DFT results

monoclinic C11H16O8 [P2_1, no. 4]
functional: r²SCAN+rVV10
average Bader charge of C: 0.54 e
average Bader charge of H: 0.21 e
average Bader charge of O: -1.18 e

orthorhombic vanadium pentoxide [Fdd2, no. 43]
functional: r²SCAN
average Bader charge of V: 2.28 e
average Bader charge of O: -0.91 e

tetragonal Mg2TiPt3 [P4/mmm, no. 123]
functional: r²SCAN
average Bader charge of Mg: 1.61 e
average Bader charge of Ti: 1.51 e
average Bader charge of Pt: -1.58 e

tetragonal CaLa2GaN [P4/mmm, no. 123]
functional: r²SCAN+rVV10
average Bader charge of Ca: 1.30 e
average Bader charge of La: 1.35 e
average Bader charge of Ga: -2.11 e
average Bader charge of N: -1.89 e

trigonal Nb3TeAt7 [P3m1, no. 156]
functional: r²SCAN+rVV10
average Bader charge of Nb: 1.11 e
average Bader charge of Te: -0.57 e
average Bader charge of At: -0.39 e

monoclinic YPd8Zn2 [C2/m, no. 12]
functional: r²SCAN
average Bader charge of Y: 1.74 e
average Bader charge of Pd: -0.35 e
average Bader charge of Zn: 0.52 e

triclinic C13H10AgF3N4O3S [P-1, no. 2]
functional: r²SCAN+rVV10
average Bader charge of Ag: 0.63 e
average Bader charge of C: 0.40 e
average Bader charge of O: -1.40 e
average Bader charge of N: -1.05 e
average Bader charge of H: 0.11 e
average Bader charge of S: 3.50 e

Na3Tl3HgCl8 [R-3m]
functional: r²SCAN+rVV10
average Bader charge of Na: 0.88 e
average Bader charge of Tl: 0.73 e
average Bader charge of Hg: 0.94 e
average Bader charge of Cl: -0.72 e